First-principles data

With scalar-relativistic PBE0, we obtain for a free pair of neutral yttrium and gold atoms (vs. Ecm, classical scattering on the repulsive part of V(r), lowest state found) (remark: not checked against measurements) a transport cross section at 100 eV of 5.14 Å², a transport cross section at 300 eV of 3.38 Å², a transport cross section at 1000 eV of 1.98 Å² and a transport cross section at 3000 eV of 1.09 Å². Calculations on bis(acetylacetonato)dicarbonylruthenium adsorbed on a full inhibitor layer of acetic acid (bound by AcOH + OH* → C2H3O2* + H2O; 3.4 per nm²) on a-SiO2 with a surface OH coverage of 4.1 per nm² (supercell area of 1.45 nm²) with transition-state theory on HSE06-D3(BJ)//r²SCAN+rVV10 (remark: not checked against measurements; crowded by its periodic images; one patch of a glass that a learned potential made; the slab has a lower form; with estimated vibrations) yield an activation energy for molecular desorption from the Arrhenius equation at 250 °C of 0.95 eV, a log10 of the first-order rate constant for molecular desorption in s⁻¹ at 150 °C of 7.4, a log10 of the first-order rate constant for molecular desorption in s⁻¹ at 250 °C of 9.6 and a log10 of the first-order rate constant for molecular desorption in s⁻¹ at 350 °C of 11.0. Calculations on gaseous NbFCl4⁻ (doublet, anion of: tetrachlorofluoroniobium) with ωB97X-D3(BJ) yield a zero-point energy of 0.188 eV, a lowest harmonic frequency of 62 1/cm and a highest harmonic frequency ω_max of 674 1/cm. Calculations on a C dangling bond (backed by three Si, a C adatom over a second-layer C) near the interface of SiO2 on the polar faces of 4H-SiC (0.4 Å deep in amorphous SiO2 measured from interface 1, SiO2 on the (0001) Si face of 4H-SiC) with TASK (remark: one site in one model; the same calculation in HSE06 missed its lab check) yield a Fermi level above the 4H-SiC VBM at which charge states +1 and 0 have equal formation energy of 2.08 eV and a Fermi level above the 4H-SiC VBM at which charge states 0 and -1 have equal formation energy of 2.90 eV. With ωB97M-V//ωB97X-D3(BJ), we obtain for Cl⁻ formation from gas-phase BaCl by electron attachment with loss of atomic Ba (remark: not checked against measurements) a thermochemical threshold at 0 K of 0.96 eV. With rev-vdW-DF2//r²SCAN+rVV10, we obtain for the reaction GeH3* → GeH2* + H* (decomposition of an adsorbed fragment; the group's H moves to a surface Si atom that is three or more bonds from its site, and its Ge atom bonds to a surface Si atom that is two bonds from its site) at the two atoms of one dimer (Si-GeH3 and Si-H) on otherwise clean Si(001)-2×1, with one P atom just under the site (2.36 nm² cell) (remark: not checked against measurements; a bare dimer is flat rather than buckled in some state) a reaction energy of -0.88 eV and an E_rxn to the product, at the best site located of -1.15 eV. With r²SCAN+rVV10, we obtain for the reaction C2H2(g) → C2H2* (addition to dangling bonds; one C atom bonds to each site) at two neighbouring top atoms (bare C and bare C) on otherwise H-passivated C(111) diamond surface (surface supercell of 0.88 nm²) (remark: its electronic state is in doubt) a ZPE shift of the forward reaction barrier, from the adsorbed state of -0.02 eV. With DFT-PBEsol, we obtain for Ruddlesden-Popper Sr5Ti4O13 ((001) film at +3% biaxial strain, space group Cmc21, the ideal Ruddlesden-Popper cell's axes a ≤ b) (remark: not checked against measurements; the cell is polar, so this may be a frozen ferroelectric's response) an ionic contribution to the polarization based on formal charges of 26.1 μC cm⁻². With LDA on rescaled PBEsol geometries, we obtain for the (3 2 -1) surface of W [Im-3m] (unreconstructed, vicinal to (110)) (remark: not checked against measurements) an E_surf of 3.9 J/m2. With ωB97X-D3(BJ), we obtain for gaseous Sb(OH)⁻ (doublet, anion of: hydroxoantimony) a Sb-O internuclear distance of 2.056 Å. Calculations on Si-site Cu in 4H-CSi (4H crystal, h site of the Si sublattice, uncharged defects, spin 2S = 3, n_def = 1×10²⁰ cm⁻³) with r²SCAN + T-matrix and Boltzmann transport (remark: this method missed its lab check; leaves out scattering by the defect's spin or reorientation) yield a mean phonon scattering rate at 2 THz due solely to defect-induced IFC changes of 0.12 ns⁻¹, a mean phonon scattering rate at 3 THz due solely to defect-induced IFC changes of 0.60 ns⁻¹, a mean phonon scattering rate at 4 THz due solely to defect-induced IFC changes of 2.0 ns⁻¹, a mean phonon scattering rate at 6 THz due solely to defect-induced IFC changes of 19 ns⁻¹, a mean phonon scattering rate at 8 THz due solely to defect-induced IFC changes of 140 ns⁻¹ and a mean phonon scattering rate at 12 THz due solely to defect-induced IFC changes of 90 ns⁻¹. With r²SCAN+rVV10, we obtain for As(OEt)3 adsorbed on bare Cu(111) (associative (non-dissociative) adsorption at 0.67 nm⁻²) (remark: at best metastable, as a reacted form is lower in r2SCAN+rVV10) a d_min(As_ads-Cu_surf) of 2.32 Å, a d_min(O_ads-Cu_surf) of 2.20 Å, a largest change in arsenic-oxygen bond length on adsorption of 0.030 Å and a largest change in carbon-oxygen bond length on adsorption of 0.014 Å. Calculations on indium-doped wurtzite AlN (4.17% of cation sites) (zero external stress, random alloy modelled by one Al46In2N48 SQS) with r²SCAN+rVV10 yield an ε⊥^S (static, E ⊥ c) of 7.91 and a κ33 (static, fixed strain) of 9.30. With harmonic transition-state theory on optB88-vdW//rev-vdW-DF2, we obtain for Si3H8(a) → SiH3SiH2(a) + SiH3(a) at the Si-terminated MoSi2(112) surface, tetragonal polymorph (remark: the same calculation in rev-vdW-DF2 missed its lab check on barriers) a log10(k1/s⁻¹), forward step, T = 200 °C of 5.5, a log10(k1/s⁻¹), forward step, T = 300 °C of 6.6, a log10(k1/s⁻¹), forward step, T = 400 °C of 7.4, a log10(k_rev/s⁻¹) at 300 °C, per site at unit coverages of -4.6 and a log10 of the reactive sticking probability at 300 °C of -4.5. Calculations on Ge–Si scission by OH⁻(aq) in SiGe underneath its native oxide (cluster model: Ge(OSiH3)2(SiH3)-SiH3) (3 additional explicit H₂O, etchant at 1 mol L⁻¹, associative reaction path) with ωB97M-V/SMD//B3LYP-D4 (remark: this method missed its lab check; no saddle was found, so a constrained structure stands in for it) yield an electronic energy of TS2 (Ge-Si bond cleavage) relative to the separated reactants of 3.4 kJ/mol. With PBE0-D3(BJ)//ωB97X-D3(BJ), we obtain for gaseous RuH3 (name: ruthenium trihydride) (remark: not checked against measurements; a ground state's spin is unsure) an EA_ad of 0.93 eV and a vertical photodetachment energy of the anion of 0.92 eV. Calculations on gaseous GaC8H18NO in the saturated vapor over solid Ga2(C6H12NO)2(Me)4 (C6H12NO has SMILES CC([O-])=NC(C)(C)C) (molecular crystal, space group P-1, hypothetical packing copied from the Al analogue) with r²SCAN-D4//rev-vdW-DF2 (remark: the same calculation in rev-vdW-DF2 missed its lab check on differences between like compounds; melting and decomposition are ignored; this method overstates metal-organics' vapor pressures, on average over tenfold; a free molecule has an imaginary mode) yield a vapor mole fraction yi at P_sat = 1 Torr of 1. Calculations on an interstitial Fe atom adjacent to substitutional In in c-Si (charge +1, spin 2, about Cs symmetry, nucleus: Si with 4 Si at 2.34 to 2.40 Å and 1 Fe at 2.84 Å, 2.84 Å from the atom with the most spin, mean of 2 alike) with PBEsol on HSE06 geometries (remark: another electronic state than HSE06's; not a gapped ground state in this method) yield a net spin within the atom's Voronoi cell of 0.013 electrons. Calculations on the reaction MoO2F2(g) + SiH(CH3)3(g) → Mo(s) + SiF2(g) + 2 CO(g) + 7/2 H2(g) + CH3(g) with RPBE//rev-vdW-DF2 (remark: this method missed its lab check, putting depositions too far uphill) yield an electronic energy change of the reaction, ΔE of 6.66 eV, a Gibbs free energy of reaction at 200 °C and 1 bar partial pressure of each gas of 2.37 eV, a Gibbs free energy of reaction at 300 °C and 1 bar partial pressure of each gas of 1.64 eV and a Gibbs free energy of reaction at 400 °C and 1 bar partial pressure of each gas of 0.91 eV. With B2GP-PLYP-D3(BJ)//ωB97X-D3(BJ), we obtain for the gas-phase dissociative electron attachment e⁻ + Bi(SH)3 → Bi(SH)2⁻ + SH (remark: not checked against measurements) a thermochemical threshold at 0 K of 0.35 eV. Calculations on an additional H atom in a-MoN (in one cell, at the highest saddle of the easiest endless path, with nearby atoms N 1.63, Mo 1.76, Mo 1.95, Mo 2.18 Å away, without zero-point energy) with DFT-r2SCAN (remark: not checked against measurements; for H in metallic glasses such barriers are mostly above the measured ones; a learned potential made the glass) yield a permeation activation energy (per atom, referenced to gas-phase H2) of 1.10 eV and an activation energy for diffusion of 1.44 eV. With DFT-r2SCAN, we obtain for N on Se's site next to interstitial H in zinc-blende ZnSe [F-43m] (charge 0, C3v symmetry, local vibrational mode: the 3rd highest of 4, 2-fold degenerate) a H→D isotope shift of the defect's harmonic vibrational frequency of -36.1 1/cm, a harmonic frequency ratio r = ω(H)/ω(D) for deuterium substitution of the defect's hydrogen of 1.075 and a change in harmonic vibrational frequency on ¹⁵N labelling of the ¹⁴N atom of the defect of -14.2 1/cm. With HSE06 on r²SCAN geometries, we obtain for an In atom (bonded to 6 O; 3.22 Å from the defect) at an O vacancy holding two H (charge 0; as two H on metals; the missing O was bonded to 1 In and 2 Ga; nearest metals Ga at 1.8 Å, In at 2.1 Å, Ga at 2.5 Å, Zn at 3.3 Å and Ga at 3.4 Å) in non-crystalline In–Ga–Zn oxide with [In]:[Ga]:[Zn] = 2:3:1 (remark: such values missed their lab check, which had only other elements; a learned potential made the glass) a ¹¹⁵In quadrupole coupling C_Q (eQV_zz/h) of -229 MHz. With optB86b-vdW on r²SCAN geometries, we obtain for Si on N's site in ZrN [Fm-3m] (rich limits set by the pure elements or spontaneous vacancies, ignoring other compounds) (remark: not checked against measurements) a Si impurity formation energy in the Zr-rich limit, referenced to bulk Si of 2.28 eV and a Si impurity formation energy in the N-rich limit, referenced to bulk Si of 5.10 eV. With DFT (LDA), we obtain for (In, Nb) co-doped monoclinic HfO2 (P21/c) with 12.5% In and 12.5% Nb on the cation sites (zero external stress, random alloy modelled by one Hf24In4Nb4O64 SQS) (remark: not checked against measurements) an ε∞ (mean) of 5.23. With HSE06+D3(BJ)//r²SCAN+rVV10, we obtain for Ru_2 on clean Ge(100)-p(2×2) with buckled dimers (lowest-energy configuration found, surface reaction allowed) (remark: the same calculation in r2SCAN+rVV10 missed its lab check; an atom lies within the surface; includes the cost of raising sunken adatoms to the surface; it reacts with the surface, and a lower structure may well be missing; the program warned about an electronic state) an island binding energy per atom with respect to well-separated adatoms (> 0 if bound) of 0.43 eV. Calculations on monoclinic (P21/c) ZrO2 with K on 6.25% of the cation sites and compensating vacancies on 4.69% of the O sites (stress-free, one quasi-random Zr30K2O61 cell) with DFT (LDA) (remark: not checked against measurements) yield a shortest cell edge in the pseudocubic setting of 5.072 Å, a bpc (apc ≤ bpc ≤ cpc) of 5.200 Å and a longest pseudocubic lattice parameter of 5.271 Å. With rev-vdW-DF2, we obtain for the surface reaction HCHO_ads → HCO_ads + H_ads on single-crystal Co(0001) (remark: not checked against measurements) a reaction energy with each species adsorbed separately of -0.28 eV. With ωB97M-V//ωB97X-D3(BJ), we obtain for gaseous SeO2Br2 (name: dibromodioxoselenium) (remark: not checked against measurements) a vertical ionisation energy (VIE) of 11.63 eV, a vertical first electron affinity of 2.52 eV and an EA_ad of 3.80 eV. Calculations on In-site Ca in cubic In2O3 (charge 0, spin 1/2, on the In site with 6 O at a mean 2.18 Å, about C1 symmetry, nucleus: Ca with 6 O at 2.27 to 2.42 Å, part of the defect, 2.42 Å from the atom with the most spin) with r²SCAN on HSE06 geometries (remark: a lower, rearranged state exists) yield a ⁴³Ca quadrupolar coupling constant CQ of -4.07 MHz and a net spin within the atom's Voronoi cell of -0.003 electrons. Calculations on O-site C in monoclinic HfO2 (O sublattice position coordinated by 4 Hf atoms, mean separation 2.20 Å, total spin magnetization 0 μB (charge state 0), 1 μB (charge state -1)) with DFT-HSE06 (remark: one charge is never the lowest (negative U); a lower electronic state was found; the carrier changes its orbital on the way; one vibration describes it poorly; from an extrapolated curve; such barriers missed their lab check, and real ones can be far lower) yield a ΔEb for electron capture, q = 0 (classical, from potential energy curves along the configuration coordinate) of 0.05 eV and a non-radiative electron-capture barrier by Marcus theory, starting from charge state 0 of 0.00 eV. Calculations on the gas-phase dissociation MgH(NHMe) → MgH + NHMe with ωB97M-V//ωB97X-D3(BJ) (remark: not checked against measurements) yield a D_0 of 3.25 eV.